DFT results

ZrTi2Zn2Sn2 [Fmmm, orthorhombic] (-3% biaxial strain in the (010) plane) was studied in PBE, where its V/N equals 18 A^3/atom.
Within PET-OMAD-S (machine-learned potential), BaSrTi2O6 [P4/mmm, tetragonal] (-1.2% biaxial strain in the (100) plane) is found to have a V/N of 12 A^3/atom.